Computed values

crystal & case & method & remark & E$_{B}$(Ge 3d5/2) (adsorbate-free surface E$_{vac}$ = 0, calibrated to one experimental line) [eV] & XPS chemical shift of Ge 3d5/2 from the substrate component [eV] & Ge 3d5/2 initial-state shift vs. the substrate line [eV] & ΔBE_final(Ge 3d5/2) vs. substrate peak [eV] \\
\hline
bare Ge(100), with buckled dimers (p(2×2)) & surface Ge atom (bonded to 3 Ge, and to Al of the adsorbate; 0.3 Å below the adsorbate-free surface's top heavy atom; one of 2 alike) beside the adsorbed product of the step AlCl3 → AlCl2* + Cl*, coverage 0.78 per nm² & r²SCAN ΔSCF on r²SCAN+rVV10 geometries & its lab check passed, but had no case like this; a 3p hole stands in for the 3d one; the product may have lower forms & 33.30 & -0.50 & -0.50 & 0.00 \\